| formula | symmetry | system | theory | result |
|---|---|---|---|---|
| HfCoGe2 | P4/nmm | (100) surface, 11.3 Å film | r²SCAN+rVV10 | electronic DOS in a window of about ±0.2 eV centered on the Fermi energy 0.476 states/eV per atom |
| Bi1 Se2 Ti1(11-20) surface | P-6m2 | 5.2 Å thick film | DFT-PBEsol | electronic DOS in a window of about ±0.2 eV centered on the Fermi energy 0.348 states/eV per atom; largest single-site spin moment (m_max) 0.000 μ_B |
| Ca3 Pt4 Si2(010) surface | C2/m | 6.4 Å thick film | DFT-HSE06 | electronic DOS in a window of about ±0.2 eV centered on the Fermi energy 0.338 states/eV per atom |
| Hf2 N3 Y2(001) surface | C2/m | 5.5 Å thick film | DFT (LDA) | electronic DOS in a window of about ±0.2 eV centered on the Fermi energy 0.887 states/eV per atom |